First-principles data

crystal; symmetry; theory; remark; energy of mixing from Ba3As2S8 and Ba3Bi2S8 in the P-3m1 structure [meV/atom]
Ba₃BiAsS₈; #156; MS1; doubtful: the cell and its end members may not have kept one structure; 9.126